r2SCAN meta-GGA run on (10-11)-oriented Ti2Nb7MoTe16 surface in #187 finished: γ_surf = 0.64 J/m2
r2SCAN meta-GGA run on ScPt2In in Fm-3m finished: average volume per atom = 17.5 A^3/atom
r²SCAN+U run on WMoO4 in Cmmm finished: largest atomic magnetic moment = 1.74 μB, magnetization = 0.66 T, FM stabilisation energy against the most favourable competing order = 18 meV per magnetic atom
r²SCAN+rVV10 run on Zn2Nb2Se5 in P21/c finished: crystallographic density Dx = 6.06 g/cc, ΔE vs. competing phases = 85 meV per atom, atomization energy per atom = 4.24 eV/atom
r²SCAN+rVV10 run on La2Pd2S5 in #84 finished: ΔEf = -1.60 eV/atom
r2SCAN meta-GGA run on V4MnFe3 in P4/mmm finished: total magnetic moment per atom = 0.66 μB per atom
r2SCAN meta-GGA run on TiTa3N6 in P-6m2 finished: total magnetic moment per atom = 0.00 μB per atom
r²SCAN+rVV10 run on Co3MnTa4Te8 in #156 finished: ΔEf = -0.34 eV/atom
r2SCAN meta-GGA run on LaPd2VO6 in P-1 finished: ΔEf = -2.06 eV/atom
r²SCAN+U run on vanadium trioxide in #2 finished: crystallographic density Dx = 4.79 g/cc [observed: V2O3 (R-3c): density 4.87 g/cm³ (293 K)]
r2SCAN meta-GGA run on RbKAgO(NO3) in #3 finished: crystallographic density Dx = 3.44 g/cc, ΔE vs. competing phases = 65 meV per atom, atomization energy per atom = 3.49 eV/atom
r²SCAN+U run on Cu3NiO6 in P21/c (remark: the magnetic order is undecided) finished: largest atomic magnetic moment = 0.98 μB, magnetization = 0.00 T, abs(P(EF)) = 0.00 %, FM stabilisation energy against the most favourable competing order = -3 meV per magnetic atom